DFT results

compound  symmetry  system  method  remark  result
K<sub>3</sub>Na<sub>2</sub>P<sub>2</sub>Rb  P3m1, #156  -  DFT-LDA  -  average electron effective mass 0.13 mₑ
NbAu  Cmme  -  DFT (PBEsol)  -  V/N 17.2 Å³/atom
LiRu<sub>2</sub>Si  Fm-3m, #225  -  MACE-MPA-0 (machine-learned potential)  without LO-TO splitting  maximum zone-center phonon frequency (no LO-TO splitting) 425 cm-1
Ca<sub>2</sub>GaIn<sub>3</sub>Te<sub>8</sub>  Pm, #6  biaxially strained by +2.4% in the (010) plane  HSE06 hybrid DFT  -  calculated lowest direct band-gap energy E<sub>dir</sub> 1.752 eV; strain energy per atom 7.112 meV per atom; mean in-plane stress σ<sub>∥</sub> (positive = tensile) 1.331 GPa